According to transition-state theory on HSE06-D3(BJ)//r2SCAN+rVV10, the reaction Ru(EtCp)2 → Ru(EtCp)* + EtCp* (Ru(EtCp)2 = bis(ethylcyclopentadienyl)ruthenium) on bare amorphous Al2O3 (1.11 nm² cell, gas at 10 Pa) (remark: r2SCAN+rVV10 missed its lab check on sticking probabilities; includes a rearrangement of the surface; one patch of a glass that a learned potential made; the saddle covers only part of the step) has an Arrhenius parameter E_a for the rate constant from the adsorbed state at 250 °C of 2.24 eV, a log10[k(250 °C)/s⁻¹] for the adsorbed precursor state reacting of -7.8 and a log10 of forward reaction events per site per second at 250 °C, disregarding the reverse reaction of -7.8.

According to HSE06 on r2SCAN geometries, InGaZnO4:Sb (R3m, 25% substitution on the Zn site, [Sb] = 3.1×10²¹ cm⁻³) (Ga/Zn layer-ordered crystal, periodic neutral dopants on C_s sites, pristine r2SCAN cell, no SOC) (remark: not checked against measurements) has an E_F − E_CBM of the pure host at equal electron concentration with a homogeneous compensating background charge of 2.116 eV.

At the r²SCAN level, the Al vacancy on Al/Pt-terminated fluorite PtAl2(110) (ideal cut) (remark: not checked against measurements; this ideal face wouldn't be stable in equilibrium) shows an effective attempt frequency ν* (Vineyard) for migration along [-110] of 5.2 THz and a magnitude of the imaginary frequency at the saddle point, along [-110] of 2.9 THz.

According to transition-state theory on r2SCAN+rVV10, the reaction MoO2Cl* + H2 → MoHO2* + HCl on TiN(111), with a full layer of O in the places of the next N, and H on one O in three, carrying the product of O-H* + MoO2Cl2 → O-MoO2Cl* + HCl (A = 0.93 nm², P = 10 Pa) (remark: not checked against measurements; a structure isn't fully relaxed; includes a surface proton's move; with estimated vibrations) has an Arrhenius parameter E_a for the rate constant from the adsorbed state at 250 °C of 1.70 eV, a base-10 logarithm of the Arrhenius A factor for reaction from the adsorbed precursor state in s⁻¹ at 250 °C of 11.8 and a log10[k(250 °C)/s⁻¹] for the adsorbed precursor state reacting of -4.5.

According to LDA, tetragonal P42/nmc Hf0.5Zr0.5O2 with Ca substituting 3.12% of the cation sites and charge-compensating vacancies on 1.56% of the O sites (in-plane lattice fixed to the polar phase's (001) plane at -1% biaxial strain, most stable orientation of this phase, one Zr16Hf15CaO63 special quasirandom structure) (remark: not checked against measurements) has a shortest pseudocubic lattice parameter of 4.951 angstrom, an intermediate pseudocubic lattice constant of 5.040 angstrom and a longest pseudocubic lattice parameter of 5.147 angstrom.

According to r2SCAN+rVV10, one H atom on free-standing graphene with a single C vacancy (where it lands) has a highest harmonic normal-mode frequency of the guest with all host atoms fixed of 3137 cm-1, a frozen-sheet ν̃_harm of the 2nd highest guest mode of 1248 cm-1 and a 3rd highest harmonic wavenumber of the guest with the sheet frozen of 895 cm-1.

According to r2SCAN+rVV10, a free-standing (0001) film of 10 cation layers cut from layered hexagonal (P63/mmc) ZnO (orientation given in the axes of a 3.4 × 3.4 × 4.4 Å cell, both faces clean) (remark: not checked against measurements) has a surface formation energy (mean of both faces) of 0.73 J/m2, a total energy minus that of bulk wurtzite (B4, P63mc) of 199.7 meV per cation, an energy of the crystal that it was cut from relative to the bulk wurtzite (P63mc) phase of 106.9 meV per cation and a magnitude of the vacuum-level step across the film of 0.00 eV.

At the r2SCAN+rVV10 level, Ru(EtCp)2 adsorbed on bare Cu2O(111) (not dissociated, surface concentration 0.81E14 cm-2) (remark: the surface is metastable, as it has a lower form) shows a surface deformation energy of 0.46 eV, an energy cost of distorting the adsorbate from its free geometry to its adsorbed geometry of 0.16 eV, an interaction energy (E_int) of the distorted fragments, adsorbate and surface of -2.27 eV and a non-local dispersion part of the adsorption energy of -0.72 eV.

According to LAK on r2SCAN geometries, In-substituted ZnO (P63mc, Zn-site dopant fraction 2.08%, dopant density 8.8×10²⁰ cm⁻³) (periodic charge-neutral doping, pristine r2SCAN lattice constants, SOC not included) (remark: not checked against measurements) has an E_F − E_CBM of the pure host at equal electron concentration with a homogeneous compensating background charge of 1.026 eV.

According to r²SCAN, a Ga atom (bonded to 4 O at 1.81 to 1.93 Å) in amorphous mixed oxide of indium, gallium and zinc in the atomic proportions 1:3:2 (defect-free quenched configuration #2) (remark: such values missed their lab check; a learned potential made the glass) has a quadrupole interaction constant C_Q of the ⁷¹Ga nucleus of 19.0 MHz and an EFG asymmetry parameter η of 0.76.

According to LAK, Au3Zr (Pmmn, #59) (r2SCAN-relaxed structure, a < c < b) has a specific Sharvin conductance, (001) plane of 0.410 ×10¹⁵ S/m², a specific Sharvin conductance, (100) plane of 0.481 ×10¹⁵ S/m², a specific Sharvin conductance, (010) plane of 0.702 ×10¹⁵ S/m², a specific Sharvin conductance, (110) plane of 0.547 ×10¹⁵ S/m², a specific Sharvin conductance, (101) plane of 0.474 ×10¹⁵ S/m² and a specific Sharvin conductance, (011) plane of 0.553 ×10¹⁵ S/m².

According to r²SCAN, Ge (germanium) (Fd-3m, #227) ((111)[11-2] shear with a fixed superimposed hydrostatic pressure of 4 GPa, other stresses relaxed to their hydrostatic values, stress and strain in excess of the hydrostatic preload) has a minimum Ge–Ge distance at maximum stress among atoms that are neighbors in the unstrained crystal of 2.41 angstrom and a longest Ge–Ge bond length at peak stress (bonds as defined in the unstrained crystal) of 2.46 angstrom.

At the r2SCAN+rVV10 level, a Mn_i center in molybdenite (molybdenum disulfide) (P6_3/mmc, #194) shows a shortest Mn–S separation, defect charge +2 of 2.45 angstrom, a shortest Mn–S separation, defect charge +1 of 2.42 angstrom and a shortest Mn–S separation, defect charge -2 of 2.12 angstrom.

At the rev-vdW-DF2 level, the reaction Co(tmeda)Cl2* + H* → Co(tmeda)Cl* + HCl* on Si-terminated CoSi2(111) (tmeda: tetramethylethylenediamine) (remark: this method puts whole depositions too far uphill) shows a surface reaction energy ΔE, each adsorbate in its own cell of 0.11 eV.

At the optB88-vdW//rev-vdW-DF2 level, cyclo[CH(O)CH2CH2CHCHCH2CH2CH]* → cyclo[CCH(O)CH2CH2CHCHCH2CH2]* + H* on Ir(111) (remark: not checked against measurements) shows a surface reaction energy ΔE, each adsorbate in its own cell of -0.41 eV.

At the r²SCAN level, a Ga atom (bonded to 5 O; 3.44 Å from the defect) at interstitial H (charge +1; as a hydroxyl; nearest metals Zn at 2.2 Å, In at 2.5 Å, In at 2.6 Å, In at 2.7 Å and In at 2.9 Å) in amorphous In-Ga-Zn oxide (In:Ga:Zn = 10:1:1) (remark: not checked against measurements; a learned potential made the glass; without the cell's charged background, about 0.2 eV higher per unit of positive charge; with the core hole its sign may differ) shows an initial-state Ga 1s binding energy relative to the average for gallium in the defect-free film of -0.28 eV and a Ga 1s binding energy shift without final-state effects, relative to the same atom in the absence of the defect of 0.06 eV.

According to r2SCAN+rVV10, polar orthorhombic (Pca21) ZrO2 with Sr on 3.12% of the cation sites and compensating vacancies on 1.56% of the O sites ((111) film at -3% biaxial strain, one quasi-random Zr31SrO63 cell, single domain, axis 1 the long one and 3 along the polarization as counted from fluorite) (remark: not checked against measurements) has an out-of-plane d33,f of a substrate-clamped film of -6.22 pm/V.

At the transition-state theory on optB88-vdW//r2SCAN+rVV10 level, the reaction HfCl4 → HfCl3* + Cl* at a full inhibitor layer of CF3COOH (bound by CF3COOH → C2OF3* + O* + ½ H2; 3.4 per nm²) on bare (110) face of tungsten (A = 1.48 nm², P = 10 Pa) (remark: not checked against measurements; from a constrained structure, not a true saddle; the product can fall back, so it assumes a further step that takes 1 s; with estimated vibrations) shows a log₁₀ of the net reaction rate per surface site (s⁻¹) at 150 °C, side reactions ignored of 3.3, a log₁₀ of the net reaction rate per surface site (s⁻¹) at 250 °C, side reactions ignored of 0.1 and a log₁₀ of the net reaction rate per surface site (s⁻¹) at 350 °C, side reactions ignored of -2.1.

At the r2SCAN+rVV10 level, monoclinic ZrO2, space group P21/c, with Lu on 12.5% and Ta on 12.5% of cation sites (stress-free, Zr24Lu4Ta4O64 SQS supercell, one configuration) (remark: not checked against measurements) shows a ΔE vs. Pca2_1 of -24.5 meV per formula unit.

According to RPBE, the jump of one solute In atom into a neighboring Au vacancy in Au (Fm-3m) (2.92 Å jump with fractional vector 0, 0.5, 0.5) (remark: not checked against measurements) has a migration energy E_m of 0.33 eV.

At the RPBE//r2SCAN+rVV10 level, the reaction NH3(g) + CH3* → NH2* + CH4(g) (exchange with a surface group; the molecule's H atom bonds to the surface group's C atom, and the rest of the molecule stays on the surface) at a surface Ga atom on −3.0% in-plane-strained GaN(10-10) with no spectator adsorbates (H on an adjacent N, 1.24 nm² surface cell) (remark: not checked against measurements) shows a transition-state energy relative to the adsorbed state of 1.57 eV, a ΔE_TS with reactants at infinite separation as reference of 0.53 eV and a reverse barrier from the adsorbed products of 1.08 eV.

At the ωB97X-D3(BJ) level, the transition state for SiCl3(CH2CH2CH3) + cyclo[OSiH2OSiH2OSiH2OSiH2] → SiCl2(CH2CH2CH3)(OSiH2OSiH2OSiH2OSiH2Cl) in the gas phase (singlet path; second reactant: a molecular model of a siloxane ring of four Si; surface modeled: silica) shows an imaginary frequency ν‡ (absolute value) of 65 cm-1 and a Hirshfeld partial charge summed over the first reactant's atoms of -0.01 e.

At the r2SCAN+rVV10 level, the reaction Si-O + HF → Si-F + H-O of one molecule with one Si-O bond in Si2N2O with an amorphous structure (lowest value found among bonds of this type) (remark: barely checked against measurements; a learned potential made the glass; probably about 0.2 eV too low, to judge by coupled cluster on molecules; the molecule may have easier ways to react; the attacked bond doesn't fully break) shows a TS energy (relative to the isolated molecule and bare glass) of 0.01 eV.

According to LAK on r2SCAN geometries, an O atom (bonded to 2 In and 2 Zn; 3.20 Å from the defect) at an O vacancy holding one H (charge -1; as H on metal; the missing O was bonded to 3 In and 1 Zn; nearest metals In at 1.7 Å, In at 2.3 Å, In at 2.5 Å, In at 2.5 Å and Zn at 3.5 Å) in amorphous InZnO_x (In/Zn = 1/1) (remark: such values missed their lab check; a learned potential made the glass; it may ionize in a larger cell; metals trap two of the electrons, and in HSE06 such forms are almost never as stable as charge +1; the sign means little, as η is near 1) has a nuclear quadrupole coupling constant C_Q of ¹⁷O of -1.76 MHz.

According to optB88-vdW//rev-vdW-DF2, cyclo[CH(SiCl)CHCHCHCH] adsorbed on Si-terminated TiSi(210) (axes b < c < a) (remark: the same calculation in rev-vdW-DF2 missed its lab check) has a formation energy with HCl(g), SiH4(g), CH4(g) and H2(g) as reference species of 3.59 eV.

At the PBE0-D3(BJ)//ωB97X-D3(BJ) level, the gas-phase dissociative electron attachment e⁻ + Mo(allyl)3 → Mo(allyl)2 + allyl⁻ (remark: not checked against measurements; a ground state's spin is unsure) shows a 0 K thermochemical threshold energy of 2.12 eV.

At the PBEsol ΔSCF on r2SCAN+rVV10 geometries level, an N atom (bonded to 2 C and Ta, and to Si of the surface; N-C 1.49 to 1.50 Å, N-Ta 2.18 Å, N-surface Si 2.00 Å) of intact adsorbed Ta(NMe2)5 on bare Si(100), with buckled dimers (p(2×2)) (coverage 0.85 per nm²) (remark: its lab check passed, but had no case like this; partly dissociated, with a bond stretched by over 18%; at best metastable, as a reacted form is lower) shows a binding energy E_b of the nitrogen 1s level with respect to the vacuum level of the surface without adsorbates (calibrated to one measured line) of 405.44 eV.

According to HSE06, a vacancy of Hf in HfSiO4 (I41/amd) (charge +2, spin 1, about C2 symmetry, nucleus: O with 1 Si at 1.60 Å and 2 Hf at 2.14 to 2.29 Å, 2.78 Å from the atom with the most spin, mean of 2 alike) (remark: the state is in doubt) has a smallest-magnitude principal value of the ¹⁷O hyperfine tensor of 1.45 MHz, a ¹⁷O HFC principal value A_ii (second largest in magnitude) of 1.54 MHz, a largest-magnitude principal value of the ¹⁷O hyperfine tensor of -5.19 MHz and a core-polarisation term of the isotropic ¹⁷O HFCC of 1.73 MHz.

At the ωB97M-V with measured sublimation enthalpies level, the reaction Ru(C6H6)(tmm)(g) + 8 H2O(g) → Ru(s) + C6H6(g) + 4 CO2(g) + 11 H2(g) (tmm: trimethylenemethane) (remark: this method missed its lab check) shows a ΔH_rxn(298 K) of 1.29 eV.

At the r²SCAN level, Gd-doped layered hexagonal AlN (8.33% of cation sites, layers held flat) (lattice-matched in plane to wurtzite (0001), biaxially strained by -1%, one SQS supercell (Al44Gd4N48)) (remark: the same calculation in HSE06 missed its lab check; 4f levels left out) shows a calculated VBM–CBM gap (counting any defect levels) of 3.05 eV.

According to ωB97X-D3(BJ), gaseous SbH2Br⁺ (doublet, rearranged, cation of: bromodihydridoantimony) has a harmonic vibrational frequency of mode 1 of 6 (ascending order) of 171 cm-1, a harmonic vibrational frequency of mode 2 of 6 (ascending order) of 190 cm-1, a harmonic vibrational frequency of mode 3 of 6 (ascending order) of 475 cm-1, a harmonic vibrational frequency of mode 4 of 6 (ascending order) of 664 cm-1, a harmonic vibrational frequency of mode 5 of 6 (ascending order) of 2049 cm-1 and a harmonic vibrational frequency of mode 6 of 6 (ascending order) of 2616 cm-1.

At the transition-state theory on ωB97M-V//r2SCAN+rVV10 level, the reaction Ru(acac)2(CO)2 → Ru(acac)2(CO)* + CO (Ru(acac)2(CO)2 = bis(acetylacetonato)dicarbonylruthenium) at a full inhibitor layer of acetic acid (bound by AcOH + OH* → C2H3O2* + H2O; 3.4 per nm²), less one molecule per cell, on amorphous SiO2 surface bearing 4.1 OH groups per nm² (A = 1.45 nm², P = 10 Pa) (remark: not checked against measurements; one patch of a glass that a learned potential made; the slab has a lower form; with estimated vibrations) shows a log10[k(250 °C)/s⁻¹] for the adsorbed precursor state reacting of -5.2.